DFT results

We ran scalar-relativistic r2SCAN on an isolated neutral I–Cs atom pair (minimum-energy electronic state among those found) and found that its energy of the next electron configuration found above the lowest (0.35 Å apart) is 0.42 eV, its energy of the next electron configuration found above the lowest (0.6 Å apart) is 0.69 eV, its energy of the next electron configuration found above the lowest (0.8 Å apart) is 0.05 eV, its energy of the next electron configuration found above the lowest (0.9 Å apart) is 0.58 eV, its energy of the next electron configuration found above the lowest (1 Å apart) is 0.45 eV and its energy of the next electron configuration found above the lowest (1.1 Å apart) is 0.56 eV.
When one impact of a neutral 25 eV H atom on fluorinated monoclinic HfO2(-111), with 18.3 F per nm² (incident along the normal, on a line that passes 1.14 Å from F 1.0 Å above the top and 1.30 Å from Hf 0.5 Å below the top, slab at 0 K, at the moment of the greatest force on the projectile) is calculated with r2SCAN molecular dynamics (remark: one trajectory, not a mean), the force on the projectile is 100.4 eV/Å, the distance from the projectile to the nearest O atom is 0.58 Å and the kinetic energy of the projectile is 8.79 eV.
We ran DD-r2SCAN on vanadium (V, which isn't a vacancy) on C's site in C [Fd-3m] (in its lowest form at each charge) and found that its transition level above valence band (+1/0) is 1.42 eV, its pressure coefficient of the transition level's height above the valence band (+1/0) is 8 meV/GPa and its pressure coefficient of the transition level's depth below the conduction band (+1/0) is -3 meV/GPa.
We ran one-shot HSE06 on r2SCAN+rVV10 orbitals and geometries on a free-standing (100) slab of tetragonal (P42/nmc) Hf0.5Zr0.5O2 with 12 cation layers (Miller indices referred to a 3.6 × 3.6 × 5.2 Å cell, alternating Hf and Zr planes, clean surface) (remark: not checked against measurements; it may have no barrier to the lower form; only metastable; the k-mesh can miss a band edge) and found that its ionisation energy (face with the higher vacuum level) is 6.88 eV, its ionisation energy (face with the lower vacuum level) is 6.05 eV, its electron affinity (face with the higher vacuum level) is 2.30 eV, its electron affinity (face with the lower vacuum level) is 1.46 eV and its calculated band gap (counting any surface states) is 4.58 eV.
We ran LAK on r2SCAN geometries on a Ga atom (bonded to 4 O; 3.01 Å from the defect) at an O vacancy (charge +2; the missing O was bonded to 2 In and 1 Ga; nearest metals In at 2.3 Å, In at 2.5 Å, Ga at 3.0 Å, In at 3.2 Å and Ga at 3.4 Å) in InGaZnO4 with an amorphous structure (remark: such values missed their lab check; a learned potential made the glass) and found that its quadrupole coupling C_Q of ⁷¹Ga is 27.6 MHz.
When the reaction O-SiMe3* + AlCl3 → O-AlCl2* + SiMe3Cl (inhibitor's displacement; following O-H* + SiMe3(NMe2) → O-SiMe3* + HNMe2; the grafted Si is bonded to one O of the surface) on SiO2(101) surface (α-cristobalite) bearing 4.9 OH/nm² as single silanols (periodic surface cell, 1.63 nm²) is calculated with HSE06-D3(BJ)//r2SCAN+rVV10 (remark: not checked against measurements; other bonds change too), the reaction energy (from the separated reactants to the separated products) is -0.79 eV, the reaction energy (from the separated reactants to the adsorbed products, before desorption) is -1.50 eV and the desorption energy of the gaseous product is 0.71 eV.
When 0.781 at.% Bi-substituted Ge (Fd-3m, impurity density 3.4×10²⁰ cm⁻³) (periodically repeated neutral dopants, lattice constants fixed at the undoped r2SCAN values, no SOC, L-point conduction band edge) is calculated with HSE06 on r2SCAN geometries (remark: not checked against measurements), the energy of the conduction valley at Γ relative to the band edge (undoped host) is -0.041 eV, the change on doping in the energy of the conduction valley at Γ relative to the band edge is 0.009 eV, the energy of the conduction valley at 0.81 of the way from Γ to X relative to the band edge (undoped host) is 0.322 eV and the change on doping in the energy of the conduction valley at 0.81 of the way from Γ to X relative to the band edge is 0.007 eV.
We ran PBEsol + Boltzmann transport on D022 TaNi3 [I4/mmm] (remark: the same calculation in r2SCAN missed its lab check) and found that its phonon-limited resistivity at 295 K (along a) is 8.36 μΩ cm, its phonon-limited resistivity at 295 K (along c) is 12.2 μΩ cm and its phonon-limited resistivity at 295 K (averaged over directions) is 9.35 μΩ cm.
We ran PBEsol on the band of the N-H stretch of weakly hydrogen-bonded NH bonded to two Si (one mode per cell) at the reacting site before the step N-H* + SiH3(NiPr2) → N-SiH3* + HNiPr2 on β-Si3N4(0001) with 6.0 NH2/nm² and 6.0 NH/nm² (supercell cross-section 1.5 nm²) (remark: not checked against measurements) and found that its infrared intensity (per cell, field normal to the surface) is 19 km/mol.
We ran harmonic transition-state theory on RPBE//rev-vdW-DF2 on the N(CH3)3 + O → CH3N(CH2)CH3 + OH reaction with all species adsorbed on Mo(110) and found that its log10 of the forward rate constant in s⁻¹ (200 °C, per site at unit coverages) is -3.4, its log10 of the forward rate constant in s⁻¹ (300 °C, per site at unit coverages) is -0.7, its log10 of the forward rate constant in s⁻¹ (400 °C, per site at unit coverages) is 1.2 and its log10 of the backward rate constant in s⁻¹ (300 °C, per site at unit coverages) is 4.5.
When perovskite-structured CaTiO3 (single-domain (001) thin film, +1% in-plane biaxial strain, P1 structure, pseudocubic notation with a ≤ b, 0 K, strain held fixed) is calculated with r2SCAN+rVV10 with PBEsol's Born charges and ε∞ (remark: this method missed its lab check; functionals disagree on how polar it is; the cell is polar, so this may be a frozen ferroelectric's response; r2SCAN+rVV10 overestimates undoped CaTiO3's permittivity), the mean static permittivity is 230, the static permittivity normal to the film is 160, the static permittivity along a is 225, the static permittivity along b is 304 and the static permittivity along c is 160.
When the reaction [C5H14NSi]* + CoCp(CO)2 → C5H5* + [C5H14NSi]Co(CO)2* (CoCp(CO)2 = dicarbonyl(cyclopentadienyl)cobalt) at a full inhibitor layer of (dimethylamino)trimethylsilane (bound by SiMe3(NMe2) → SiC5H14N* + ½ H2; 1.9 per nm²) on bare Ru(0001) surface (simulation cell cross-section 1.57 nm²) is calculated with rev-vdW-DF2//r2SCAN+rVV10 (remark: not checked against measurements), the reaction energy (from the separated reactants to the adsorbed products) is 0.56 eV.